Computed values

crystal; space group; functional; electron effective mass [electron masses]
BaNiReO6; C2; r²SCAN+U; 3.50
germanium tetrachloride; P2_1/c; r²SCAN+rVV10; 1.50
Bi4O5F2; P-1; r²SCAN; 0.97
BaPb2GeCl8; P2/m; r²SCAN+rVV10; 2.20
Cs2CdI2Cl2; I4/mmm; r²SCAN+rVV10; 0.46
Mn3Ti3Sb2O16; P1; r²SCAN+U; 2.30
NH4F·NH3; Pca2_1; r²SCAN+rVV10; 0.56
KCoO2; I-42d; r²SCAN+U; 2.20
Cs3Al2Bi3; P2_1/m; r²SCAN+rVV10; 0.64
cadmium sulfite-II; -; r²SCAN; 1.00
NiFeCrO4; P2_1; r²SCAN+U; 7.40
C7H9AuCl2N; C2/m; r²SCAN+rVV10; 1.60